DFT results

dissociation of adsorbed H2 into 2 H adatoms on Mo(110) with NH preadsorbed at 12.5 nm⁻², 1.12 nm² cell by optB88-vdW//rev-vdW-DF2 (remark: the same calculation in rev-vdW-DF2 missed its lab check on clean surfaces' barriers; it binds differently on the clean surface) => transition-state energy relative to that on the clean surface, both referenced to the gas phase 0.29 eV
reaction Ir(EtCp)(cod)* → Ir(cod)* + (EtCp)* on Ir(211) precovered with 7.7 NH per nm², 1.82 nm² cell, cod: 1,5-cyclooctadiene by RPBE//rev-vdW-DF2 (remark: the saddle has no imaginary mode on a rigid slab; the clean surface was searched harder than the layer; DFT didn't follow the whole path; it binds differently on the clean surface) => transition-state energy relative to that on the clean surface, both referenced to the gas phase 2.90 eV